Calculated properties

r2SCAN run on CuNiSc (Cmcm, no. 63) finished: shear modulus G = 45 GPa, tensile modulus = 120 GPa
r2SCAN run on Ir₄Mg₇La₃ (C2/m, no. 12) finished: shear modulus G = 30 GPa, tensile modulus = 79 GPa
r2SCAN+rVV10 run on LuAM (Lu₄Al₂O₉) (P2₁/c, no. 14) finished: shear modulus G = 76 GPa, tensile modulus = 196 GPa
r2SCAN run on Mn2CoAl (F-43m) finished: shear modulus G = 93 GPa, tensile modulus = 216 GPa
r2SCAN run on calcium borophosphate (CaBPO₅) (P3₁21, no. 152) finished: shear modulus G = 60 GPa, tensile modulus = 151 GPa
r2SCAN run on Pt₃MgO₆ (Cmmm, no. 65) finished: shear modulus G = 78 GPa, tensile modulus = 209 GPa
r2SCAN run on Mn₃GeC (Pm-3m, no. 221) finished: shear modulus G = 62 GPa, tensile modulus = 154 GPa
r2SCAN+U run on CaWO4 (I41/a) finished: shear modulus G = 38 GPa, tensile modulus = 99 GPa [measured: shear modulus = 37.41 GPa (tetragonal, 293 K, Hill average of measured adiabatic single-crystal elastic constants), Young's modulus = 96 GPa]